Calculated properties

[r2SCAN ΔSCF on r2SCAN+rVV10 geometries] Mo(110) with one threefold-site O atom per two top-layer Mo atoms (2×1 periodicity), N atom (in C6H18HfN3; bonded to 2 C and Hf; one of 2 alike) of reacted Hf(NMe2)4 (split into C6H18HfN3 (on Mo and O) and C2H6N (on Mo)), coverage 0.89 × 10¹⁴ cm⁻² (remark: not checked against measurements; other products may be lower): initial-state N 1s binding-energy shift vs. N bound to 2 C and Hf in gas-phase TDMAH, after adding the adsorbate-free substrate's work function = 1.49 eV
[HSE06 hybrid DFT] Ni3B in Pnma, r2SCAN structure, axes c < a < b: Sharvin conductance per unit area through the (001) plane = 0.741 ×10¹⁵ S/m², Sharvin conductance per unit area through the (100) plane = 0.563 ×10¹⁵ S/m², Sharvin conductance per unit area through the (010) plane = 0.801 ×10¹⁵ S/m², Sharvin conductance per unit area through the (110) plane = 0.671 ×10¹⁵ S/m², Sharvin conductance per unit area through the (101) plane = 0.685 ×10¹⁵ S/m², Sharvin conductance per unit area through the (011) plane = 0.782 ×10¹⁵ S/m²
[PBE0-D3(BJ)//ωB97X-D3(BJ)] ion-pair production in the gas phase (e + RuF(NH2) → Ru(NH2)⁺ + F⁻ + e) (remark: not checked against measurements): reaction threshold energy from thermochemistry at 0 K = 8.97 eV
[rev-vdW-DF2//PBE0-D3(BJ)] gas-phase reaction Al(C2H5)Cl2 → AlHCl2 + C2H4 (remark: the same calculation in ωB97M-V missed its lab check on main-group barriers): single-step activation enthalpy at 298 K = 135.9 kJ/mol
[r2SCAN+rVV10//rev-vdW-DF2] reaction Al(EtCp)(CH3)* → Al(EtCp)* + CH3* on Al-terminated RuAl(100) (remark: the same calculation in rev-vdW-DF2 missed its lab check): activation energy (Ea) relative to the adsorbed reactant state = 1.62 eV
[HSE06 ΔSCF on r2SCAN+rVV10 geometries] amorphous Al2O3 with 7.2 OH per nm², Si atom (in C3H9Si; bonded to 3 C, and to O of the surface) of reacted SiMe3Cl (split into C3H9Si (on O) and Cl (with no bond to the surface)), coverage 0.90 per nm² (remark: not checked against measurements; one small patch, and a learned potential made the glass; the surface is metastable, as it has a lower form; other products may be lower): Si 2p3/2 core-electron binding energy shift (ΔCEBE) from the Si site with 3 C and one Cl as bonded neighbours in an isolated SiMe3Cl molecule = -1.25 eV
[r2SCAN+rVV10] zinc blende Ga0.75Sc0.25N with Al on 33.3% of the cation sites, stress-free, one quasi-random Ga20Al16Sc12N48 cell: effective coordination number of Al = 4.0, average bond length of Al = 1.904 angstrom, effective coordination number of Sc = 4.0, average bond length of Sc = 2.068 angstrom, effective coordination number of Ga = 4.0, average bond length of Ga = 1.960 angstrom
[ωB97M-V//ωB97X-D3(BJ)] gaseous ZrCpCl, name: chloro(cyclopentadienyl)zirconium: positive-ion energy change on relaxing from the neutral's geometry = -0.04 eV
[r2SCAN+rVV10] amorphous SiO2 with 4.1 OH per nm², reaction O-H* + Ru(EtCp)2 → O-Ru(EtCp)* + EtCpH (Ru(EtCp)2 = bis(ethylcyclopentadienyl)ruthenium) at a full inhibitor layer of 1,3-dimethylimidazol-2-ylidene (bound by IMe + H* → C5H9N2*; 0.7 per nm²), 1.45 nm² cell (remark: one patch of a glass that a learned potential made; the slab has a lower form): Bader charge of the reacting O atom at the transition state = -1.46 e, Bader charge of the reacting H atom at the transition state = 0.44 e, Bader charge of the reacting Ru atom at the transition state = 0.81 e, Bader charge of the reacting C atom at the transition state = -0.19 e
[r2SCAN+rVV10] aluminum-doped Hf0.5Zr0.5O2, antipolar orthorhombic phase (Pbca), 6.25% of cation sites doped, 1.56% of oxygen sites vacant as compensation, polar-phase (001) in-plane lattice, ε∥ = -1%, this phase in its lowest-energy epitaxial orientation, single quasirandom Hf15Zr15Al2O63 supercell: effective coordination number of O = 3.3, average bond length of O = 2.112 angstrom
[DD-RSH-CAM] 4H-SiC, H substitutional on C (HC), at the 2a Wyckoff position with 4 Si nearest neighbours, average distance 1.89 Å: highest stable charge state = 3 e, minimum stable charge q_min = -1 e
[HSE06 on r2SCAN geometries] low-density a-InGaZnO4 (ρ = 4.75 g/cm³), Zn atom (bonded to 4 O; 2.89 Å from the defect) at interstitial H (charge -1; as a hydroxyl; nearest metals Ga at 2.5 Å, Zn at 2.5 Å, Ga at 2.9 Å, Zn at 2.9 Å and Zn at 3.2 Å) (remark: such values missed their lab check; a learned potential made the glass; metals trap two of the electrons, and in HSE06 such forms are almost never as stable as charge +1; includes a lasting rearrangement of the glass): QCC C_Q for Zn-67 = 21.2 MHz